Simulation summary

compound, system, functional, minimum Zn–Rh separation [angstrom], net atomic charge of the Zn solute from Bader analysis [e], expansion normal to the boundary relative to the clean boundary [angstrom]
Zn at the Σ9 (221)[1-10] symmetric tilt grain boundary in fcc Rh, "substituting for Rh, 2.31 solute atoms per nm²", r2SCAN, 2.65, 0.50, 0.00